PdIn2 (space group R-3m); OFR2; density of states within about 0.2 eV of the Fermi energy 0.386 states/eV per atom; ⟨v_F⟩ 8.848 10⁵ m/s
tetragonal CuIr2Nb (space group I4/mmm); LDA; density of states within about 0.2 eV of the Fermi energy 0.590 states/eV per atom; ⟨v_F⟩ 5.046 10⁵ m/s
tetragonal Zn2NbTi (space group P4/mmm); LDA; density of states within about 0.2 eV of the Fermi energy 0.727 states/eV per atom; ⟨v_F⟩ 3.808 10⁵ m/s
rhombohedral ordered Si0.5Ge0.125Sn0.375 (space group R3m); HSE06; density of states within about 0.2 eV of the Fermi energy 0.118 states/eV per atom; polycrystalline shear modulus in the Voigt-Reuss-Hill approximation 36.48 GPa; VRH Young's modulus 91.56 GPa; c11 105.7 GPa; c12 39.78 GPa; c13 32.35 GPa
L21 InNi2Sc; r²SCAN; density of states within about 0.2 eV of the Fermi energy 0.588 states/eV per atom; ⟨v_F⟩ 5.105 10⁵ m/s
trigonal Hg2Ag2LaMg (space group P-3m1); HSE06; density of states within about 0.2 eV of the Fermi energy 0.527 states/eV per atom; c11 99.33 GPa; c12 59.10 GPa; c13 43.12 GPa; c33 72.51 GPa; c44 -1.01 GPa
Sc2Pd2AgAu (space group Amm2); PBEsol; density of states within about 0.2 eV of the Fermi energy 0.601 states/eV per atom
orthorhombic NiTaTi (space group Fmmm); optPBE-vdW; density of states within about 0.2 eV of the Fermi energy 1.055 states/eV per atom
ZrReSe3Te (space group P3m1), at 4 GPa; LDA+SOC; density of states within about 0.2 eV of the Fermi energy 0.690 states/eV per atom
tetragonal SnAuMg2 (space group P4/mmm); PBEsol (remark: doubtful); density of states within about 0.2 eV of the Fermi energy 0.321 states/eV per atom
cubic CdLa2Si (space group Fm-3m); HSE06; density of states within about 0.2 eV of the Fermi energy 0.514 states/eV per atom; ⟨v_F⟩ 4.770 10⁵ m/s
tetragonal NiPd2Sc3 (space group P4/mmm); LDA; density of states within about 0.2 eV of the Fermi energy 0.656 states/eV per atom
Sc4NS3 (space group Cmmm); TM; density of states within about 0.2 eV of the Fermi energy 0.365 states/eV per atom
monoclinic AlRu (space group P2/m); LDA (VWN); density of states within about 0.2 eV of the Fermi energy 0.562 states/eV per atom
cubic Cu3AsTe4 (space group P-43m), external pressure of 0.5 GPa; HSE06; density of states within about 0.2 eV of the Fermi energy 0.223 states/eV per atom
cubic AuTi3N (space group Pm-3m), under biaxial strain of +2% in the (001) plane; r²SCAN; density of states within about 0.2 eV of the Fermi energy 0.596 states/eV per atom; degree of spin polarisation around E_F 45.51 %; highest spin moment of any atom 0.310 μB; elastic strain energy 7.652 meV atom⁻¹; ⟨σ_∥⟩ (tension positive) 5.665 GPa